Neutral zirconium on the tellurium site (site 2 of 2) in Zr2Te (space group C2/m) (cell size N_atoms = 36) was studied in HSEsol, where its density of states within about 0.4 eV of the Fermi level equals 0.597 states/eV per atom.
Within DFT (r2SCAN), neutral copper on the sulfur site in FeCu4S4 (space group I-42m) (cell size N_atoms = 36) is found to have a density of states within about 0.4 eV of the Fermi level of 0.316 states/eV per atom, a spin polarisation near the Fermi level of 53.86 %, a net spin moment of the cell of 17 μB and a largest spin moment on one atom of 3.297 μB.
Within mBEEF, Ca substituting for Ir in NbIr (space group P4/mmm) (1 in 16) is found to have a density of states within about 0.4 eV of the Fermi level of 0.733 states/eV per atom.
Within r2SCAN+rVV10, calcium-site strontium in CaNi3Al2 (space group P6/mmm) (site fraction 1/6) is found to have a density of states within about 0.4 eV of the Fermi level of 0.418 states/eV per atom.
Within HISS, K substituting for Ba in Ba2Zn2SiSn (space group P-6m2) (1 in 8) is found to have a density of states within about 0.4 eV of the Fermi level of 0.182 states/eV per atom.
A neutral Zr interstitial in ScHfZr6 (space group P-6m2) (24-atom cell) was studied in hybrid DFT (HSE06), where its density of states within about 0.4 eV of the Fermi level equals 0.749 states/eV per atom.
Within DFT (PBEsol), neutral tantalum on the tungsten site in TaWMo2 (space group P4/mmm) (cell size N_atoms = 32) is found to have a density of states within about 0.4 eV of the Fermi level of 0.493 states/eV per atom.
Vanadium-site tantalum in VNi3Se4 (space group P-43m) (site fraction 1/4) was studied in DFT (r2SCAN), where its density of states within about 0.4 eV of the Fermi level equals 0.845 states/eV per atom.
Within DFT-LDA, a neutral Cu vacancy in YCuSi (space group P4/nmm) (24-atom cell) is found to have a density of states within about 0.4 eV of the Fermi level of 0.412 states/eV per atom.
Within DFT-LDA, InMnTiS3 (space group Cmcm) (remark: not the ground state) is found to have a density of states within about 0.4 eV of the Fermi level of 0.526 states/eV per atom, a spin polarisation near the Fermi level of -34.38 % and a largest spin moment on one atom of 3.162 μB.
Within DFT (r2SCAN), Cu substituting for Fe in Cr7Fe (space group R-3m) (1 in 4) is found to have a density of states within about 0.4 eV of the Fermi level of 0.784 states/eV per atom, a spin polarisation near the Fermi level of 14.82 %, a net spin moment of the cell of 6.511 μB and a largest spin moment on one atom of 2.385 μB.
Within AM05, a neutral molybdenum-site vacancy in V2MoB6 (space group P6/mmm) (cell size N_atoms = 54) is found to have a density of states within about 0.4 eV of the Fermi level of 0.415 states/eV per atom.